First-principles data

a-SiO2 (4.1 OH/nm²), band of the umbrella of CH3 bonded to O (2 modes per cell) at the reacting site after the step O-H* + SiPh(OMe)3 → O-SiPh(OMe)2* + MeOH, 1.5 nm² cell / PBEsol (remark: such values missed their lab check in r2SCAN+rVV10; one small patch, and a learned potential made the glass; the product may have lower forms) / harmonic vibrational frequency (intensity-weighted average): 1411 1/cm